| formula | symmetry | case | method | remark | relaxation volume of the defect with charge 0 [Å3] | formation energy sensitivity to equibiaxial tensile strain in the (001) plane for the defect with charge 0, ∂E_form/∂ε [meV/%] | formation energy change per unit tensile strain under [100] uniaxial stress, defect charge 0 [meV/%] |
|---|---|---|---|---|---|---|---|
| rutile tin dioxide | P42/mnm | zirconium dopant on a tin site, global-minimum configuration found for each charge state | DD-r²SCAN | not checked against measurements | 2.9 | -43 | -9 |